First-principles data

According to DFT-LDA, CsLi<sub>2</sub>Bi (space group Pmmn, orthorhombic) has a formation enthalpy of -0.6 eV atom⁻¹. At the r²SCAN level, Cu<sub>2</sub>HgSnSe<sub>2</sub>Te<sub>2</sub> (space group Fmm2, orthorhombic) shows a formation enthalpy of -0.2 eV atom⁻¹. According to HSE, K<sub>2</sub>RbYI<sub>6</sub> (space group R3, rhombohedral) (remark: doubtful: it includes the strain energy of another functional's geometry) has a formation enthalpy of -1.7 eV atom⁻¹. At the SevenNet-0 (machine-learned potential) level, Fe<sub>2</sub>Co<sub>3</sub>Ni (space group P4mm, tetragonal) shows a formation enthalpy of 0.0 eV atom⁻¹. At the GGA-PBEsol level, Rh<sub>3</sub>Sn (space group P6<sub>3</sub>/mmc, hexagonal) shows a formation enthalpy of -0.3 eV atom⁻¹. According to WC, TaCuGe2 (space group P4/nmm) has a formation enthalpy of -0.2 eV atom⁻¹. According to PET-OMat-S (machine-learned potential), Al<sub>6</sub>PAs<sub>4</sub>Sb (space group P3m1, trigonal) has a formation enthalpy of -0.4 eV atom⁻¹. At the PET-OMat-S (machine-learned potential) level, Mn<sub>4</sub>Al<sub>3</sub>Si (space group P4/mmm, tetragonal) shows a formation enthalpy of -0.3 eV atom⁻¹. At the r²SCAN level, ZnCu<sub>6</sub>Si (space group P-6m2, hexagonal) shows a formation enthalpy of -0.1 eV atom⁻¹. At the HSE level, Al3TaO7 (space group C2221) shows a formation enthalpy of -2.7 eV atom⁻¹. According to SevenNet-l3i5+D3(BJ) (machine-learned potential), In<sub>4</sub>GaAs<sub>3</sub>Sb<sub>2</sub> (space group Cm, monoclinic) has a formation enthalpy of -0.1 eV atom⁻¹. According to r²SCAN+D3(BJ)-ATM, Ta2SbAsO10 (space group P-4) has a formation enthalpy of -2.2 eV atom⁻¹.